Calculated properties

amorphous GaZnO_x (Ga/Zn = 2/1), O atom (bonded to 2 Ga and 1 Zn; 3.08 Å from the defect) at an O vacancy holding one H (charge +1; as H on metal; the missing O was bonded to 3 Ga; nearest metals Ga at 1.8 Å, Ga at 2.0 Å, Ga at 2.3 Å, Zn at 3.2 Å and Ga at 3.3 Å) by r²SCAN (remark: such values missed their lab check; a learned potential made the glass) → ¹⁷O QCC (C_Q) 4.68 MHz, quadrupolar asymmetry 0.26
amorphous InGaZnO4, O atom (bonded to 1 In, 2 Ga and 1 Zn; 2.57 Å from the defect) at interstitial H (charge -1; as H on metal; nearest metals Zn at 1.6 Å, Zn at 1.7 Å, Ga at 2.5 Å, Ga at 2.8 Å and In at 3.5 Å) by HSE06 on r2SCAN geometries (remark: such values missed their lab check; a learned potential made the glass; usually not the lowest form at this charge; includes a lasting rearrangement of the glass) → ¹⁷O QCC (C_Q) 2.81 MHz
amorphous InZnO_x (In/Zn = 1/1), O atom (bonded to 2 In and 2 Zn; 3.30 Å from the defect) (the lower in coupling of 2 such) at interstitial H (charge -1; as a hydroxyl; nearest metals In at 2.3 Å, In at 2.7 Å, Zn at 2.8 Å, In at 2.8 Å and Zn at 3.0 Å) by LAK on r2SCAN geometries (remark: such values missed their lab check; a learned potential made the glass; it may ionize in a larger cell; metals trap two of the electrons, and in HSE06 such forms are almost never as stable as charge +1; includes a lasting rearrangement of the glass) → ¹⁷O QCC (C_Q) -1.55 MHz
amorphous In-Ga oxide (In:Ga = 3:1), O atom (bonded to 1 In and 2 Ga at 1.86 to 2.11 Å), defect-free, quenched sample 4 by HSE06 on r2SCAN geometries (remark: such values missed their lab check; a learned potential made the glass) → ¹⁷O QCC (C_Q) 3.25 MHz